First-principles data

When cubic In2O3 (space group Ia-3) in which La replaces 3.12% of the In atoms (9.5×10²⁰ cm⁻³) (ordered array of neutral impurities, 6 nearest-neighbor O, pure host's r2SCAN lattice, local symmetry 2, spin-orbit coupling neglected) is calculated with TASK on r2SCAN geometries (remark: not checked against measurements; another form is close in energy, and other methods may prefer it), the conduction band velocity normalized to the undoped band's at the level one electron per dopant would reach (corrected for the dopant array's band folding) is 0.99, the spectral weight of the unfolded conduction band at the level corresponding to one electron per dopant is 96 %, the contribution of lanthanum orbitals to the conduction band at the hypothetical Fermi surface for one electron per dopant is 0.4 % and the contribution of the replaced host atom to the conduction band before doping, at the Fermi level for one electron per dopant is 1.7 %.

When the reaction Ru(PhEt)(chd)* → Ru(cyclo[CH2CHCHCHCHCH])(PhEt)* + H* on Ru(0001) precovered with 3.8 NH per nm² (1.59 nm² cell, PhEt: ethylbenzene, chd: 1,3-cyclohexadiene) is calculated with optB88-vdW//rev-vdW-DF2 (remark: the same calculation in rev-vdW-DF2 missed its lab check on clean surfaces' barriers), the forward barrier Ea,fwd, referenced to the adsorbed reactant is 0.94 eV and the ΔEa,app (covered − clean), with gas-phase reference states is 0.51 eV.

When AlCl3 on 4H-SiC(000-1) terminated by one H atom per surface C atom (associative (non-dissociative) adsorption at 1.02 nm⁻²) is calculated with RPBE-D3//r2SCAN+rVV10 (remark: not checked against measurements), the energy of adsorption from half an isolated Al2Cl6 molecule is 0.04 eV.

We ran r2SCAN on interstitial H in ZrSiO4 (I41/amd) (charge -1, atom: Si with 1 H at 1.61 Å and 4 O at 1.66 to 1.71 Å, 1.6 Å from the defect) and found that its ground-state Bader charge of Si is 3.15 e and its change in Si Bader charge relative to the perfect crystal is -0.04 e.

We ran HSE06 on r2SCAN geometries on heavily phosphorus-doped 3C-SiC (F-43m, doping concentration 3.0×10²¹ cm⁻³, 6.25% Si-site substitution) (neutral dopants in a periodic supercell, undoped r2SCAN lattice parameters, without SOC) (remark: not checked against measurements) and found that its height of the Fermi level above the conduction band bottom in the undoped crystal with the same free-electron density and a uniform neutralising background is 1.017 eV.

When the gas-phase dissociative electron attachment e⁻ + Ta(NEt)Cl3 → Ta(NEt)Cl2 + Cl⁻ is calculated with r2SCAN-D4//ωB97X-D3(BJ) (remark: not checked against measurements), the thermodynamic threshold (T = 0 K) is 1.38 eV.

When two-step (AB) thermal ALD of Mo on single-crystal Mo(110), A = Mo(C6H6)2, B = H2O (doses: 10 Pa for 2 s then 100 Pa for 10 s, with 5 s purges) is calculated with a mean-field microkinetic model on optB88-vdW//rev-vdW-DF2 (worse than guessing on published processes) (remark: this model missed its lab check; the model has no sink for the precursor's carbon, so any that stays limits growth; saturation is unsure, as dense layers rebuild the surface; unlimited, CVD-like growth from an endless supply of gas, with solid C favoured; the precursor alone deposits more if its residues can form a compound), the net Mo gain per ALD cycle at a substrate temperature of 400 °C is 99 atoms/nm².

We ran r2SCAN on the complex formed by an aluminum-on-zirconium substitution and a hydrogen interstitial in baddeleyite (ZrO2) (lowest formation energy configuration for each q) (remark: not checked against measurements) and found that its transition level ε(0/-2) measured from the VBM is 3.56 eV, its ∂(ε(0/-2) − E_VBM)/∂P is 8 meV/GPa and its pressure coefficient of the (0/-2) transition level relative to the conduction band, as depth below the CBM is -8 meV/GPa.

We ran r2SCAN+rVV10 on a free-standing (010) film of 6 cation layers cut from antipolar orthorhombic (Pbca) Hf0.5Zr0.5O2 (indexed on a 10.0 × 5.2 × 5.1 Å cell, Hf and Zr in alternate planes, at -3% biaxial strain, bare) (remark: not checked against measurements) and found that its average bond length d_avg of surface O coordinated to 2 metal atoms is 1.99 angstrom, its average Bader charge of surface O_2c is -1.25 e, its average bond length d_avg of surface O coordinated to 3 metal atoms is 2.09 angstrom, its average Bader charge of surface O_3c is -1.32 e, its average bond length d_avg of surface O coordinated to 4 metal atoms is 2.18 angstrom and its average Bader charge of surface O_4c is -1.33 e.

When interstitial Ca in HfO2 (Pca21) (in the lowest form on its migration path) is calculated with PBEsol (remark: depends on the cell's size; a rival form or path lies close; not checked against measurements), the lowest diagonal component of the elastic dipole tensor in its principal axes, for charge state +2 and a Fermi level at the valence band edge (positive if it swells the crystal) is 22.0 eV, the elastic dipole tensor, middle principal component, q = +2, EF at VBM, positive if the defect expands the lattice is 25.8 eV and the highest elastic dipole principal value for the defect with charge +2, Fermi level at the top of the valence band (expansion positive) is 29.3 eV.

We ran rev-vdW-DF2 on an ordered monolayer of the phosphonic acid C4H11O3P (R-PO(OH)2 → RPO3H* + ½ H2, R = butyl) on bare W(110) (4.04 molecules per nm², 2 per cell) (remark: not checked against measurements) and found that its reaction energy per molecule relative to the uncoated surface and gas-phase molecules (negative = favorable) is -2.98 eV, its reaction energy per unit area relative to the uncoated surface and gas-phase molecules (negative = favorable) is -12.0 eV/nm² and its work function of the surface without the monolayer is 5.07 eV.

We ran HSE06 (partly with r2SCAN force constants) + T-matrix and Boltzmann transport on a hydrogen-on-oxygen substitution in α-Al2O3 (defect charge -1, off-center H resembling an interstitial next to a vacancy, scattering by free carriers excluded, 1e20 defects per cm³, at 300 K within the RTA) (remark: the same calculation in r2SCAN missed its lab check on dopants that give free carriers; the defect's scattering is probably a little low) and found that its phonon frequency at 50% cumulative lattice thermal conductivity is 4.5 THz and its Λph at 50% cumulative κph is 42 nm.